Simulation summary

| Compound | Space group | System | Functional | Calculated band gap [eV] | experimental value |
|---|---|---|---|---|---|
| Nb | Im-3m | (001) surface, 19.6 Å film | MS2 | 0.00 | bulk Nb (Im-3m): band gap = 0 eV (a metal, no gap) |
| Na$_4$HF$_3$ | Pm$\bar{3}$m | - | PW91 | 5.25 | - |
| CdInAlO$_4$ | R3m | (11$\bar{2}$0)-oriented surface, film thickness 8.4 Å | HSE06 | 2.54 | - |
| Sc2AlInO6 | R3 | - | PBEsol | 3.82 | - |
| low cristobalite (SiO$_2$) | - | - | HSE06 | 7.56 | SiO2 (amorphous, fused silica): band gap = 9.0 eV (298 K) |
| KAgSb2S4 | C2 | (100) surface, 10.2 Å film | r2SCANh | 2.25 | - |
| InGaAlN3 | Cm | - | PBEsol | 1.31 | - |
| zinc-blende SiGe | F$\bar{4}$3m | (110)-oriented surface, H-terminated 17.7 Å slab | HSE06@PBE | 1.40 | Si0.5Ge0.5 (alloy, amorphous): optical gap = 1.45 eV (film, hydrogenated a-Si,Ge:H, about 50 at.% Ge, glow discharge, Tauc plot) |
| Ga$_5$NP$_3$As | Imm2 | - | r2SCAN0 | 2.14 | - |
| Cs$_2$Pb$_2$I$_5$Br | I4/mmm | - | HSE06 | 1.95 | - |
| YSc$_2$F$_9$ | P$\bar{3}$m1 | - | r2SCAN0 | 10.30 | - |
| NaZnP | P4/nmm | (100)-oriented surface, film thickness 12.0 Å | LAK | 1.37 | - |
| As$_2$Se$_3$ | P2$_1$/c | 2D sheet, 2 layers thick | HSE06@PBE | 1.79 | bulk As2Se3 (P21/c): band gap = 1.85 eV |
| GeSiO4 | I41md | (110) surface, 6.5 Å film | HSE06@PBE | 4.73 | - |
| La$_{10}$Sn$_6$ICl | P$\bar{3}$1m | - | WC | 0.00 | - |
| SnSi$_2$ | I$\bar{4}$m2 | (100)-oriented surface, H-terminated 6.2 Å slab | HSE06@PBE | 1.63 | - |